{"formula": "SrPdO3", "sg": "P63/mmc", "xc": "PBEsol", "average volume per atom [Å^3/atom]": 13}
{"formula": "Lu3O", "sg": "P6_3/mcm", "xc": "LDA", "density of states within about 0.2 eV of the Fermi energy [states/eV per atom]": 0.919}
{"formula": "Sc4GeSe3", "sg": "P2/c", "xc": "PET-OMAD-S (machine-learned potential)", "G_Hill [GPa]": 46.78, "VRH Young's modulus [GPa]": 117.2, "highest phonon frequency at q = 0 for the cell used in the calculation [cm^-1]": 268.6, "relative energy vs. I4/mmm ordering [meV/atom]": -3.110, "ν_VRH": 0.252, "longitudinal wave speed c_L in a polycrystal [km/s]": 5.255}
{"formula": "Ga2AgMg6", "sg": "P-62m", "xc": "SevenNet-l3i5 (machine-learned potential)", "formation enthalpy [eV atom⁻¹]": -0.1}
{"formula": "AlGa4Ir", "sg": "I4/mcm", "xc": "PBEsol", "lowest Γ-point phonon frequency excluding acoustic modes (imaginary reported as negative) [cm^-1]": 86.50}
{"formula": "Li3Pt3Ca5Sr", "sg": "Cm", "case": "under 1 GPa pressure", "xc": "r2SCAN", "unit cell dimension a [Å]": 7.350, "lattice parameter b [Å]": 12.74, "cell parameter along the c axis [Å]": 7.423, "density [g/cm³]": 4.529, "average nearest-neighbor distance ⟨d_NN⟩ [Å]": 2.745, "minimum first-shell distance around Li [Å]": 2.429}
{"formula": "Sn2Rh", "sg": "I4/mcm", "case": "under biaxial strain of -2% in the (110) plane", "xc": "r2SCAN", "density of states within about 0.2 eV of the Fermi energy [states/eV per atom]": 0.355, "strain energy [meV/atom]": 11.77, "average in-plane stress (tensile positive) [GPa]": -4.900}
{"formula": "romarchite (SnO)", "xc": "rVV10", "computed energy gap [eV]": 0.4, "experiment": "band gap = 0.7 eV (indirect, optical absorption)"}